Compound & Symmetry & System & Method & Remark & Result \\
\hline
tetragonal intermetallic Ti5InBi2(1 0 0) & No. 140 & 10.6 Å slab & r²SCAN+SOC & - & work function 4.14 eV \\
tetragonal LiLa2AuO2Se2 & No. 115 & Cd_Li, 1 out of 4 & WC & doubtful: it includes the strain energy of another functional's geometry & substitution energy 2.60 eV \\
tetragonal calcium scandium palladium germanide (Ca2ScPd4Ge3) & No. 115 & - & DFT (r2SCAN) & - & formation energy -0.80 eV per atom \\
monoclinic HfSn3S4Se4 & No. 8 & two-dimensional crystal, 2 monolayers & rVV10 & doubtful & electron affinity 5.97 eV \\
tetragonal intermetallic Rh5Cu(1 1 0) & No. 123 & 5.7 Å slab & r²SCAN+rVV10+SOC & - & density of states within about 0.2 eV of the Fermi level 1.661 states/eV per atom \\
monoclinic ZrNbSn2Te4Se4 & No. 6 & - & rev-vdW-DF2 & - & density of states within about 0.4 eV of the Fermi level 0.445 states/eV per atom; energy of mixing from ZrNbSn2Te8 and ZrNbSn2Se8 in the Pm structure -2.394 meV/atom \\
In4GaP4As & I-4m2 & - & DFT-PBEsol & - & lattice constant a 4.119 Å; lattice constant c 29.22 Å; density 4.875 g/cm³; mean distance to the nearest neighbour 2.507 Å; shortest distance between two atoms 2.414 Å \\
lanthanum palladium gold germanide (LaPdAuGe2) & - & thin film exposing the (100) face, thickness t ≈ 9 Å (ordered-cell indices), Cd substitution at the outermost Au sites & hybrid DFT (HSE06) & doubtful & density of states within about 0.2 eV of the Fermi level 0.394 states/eV per atom \\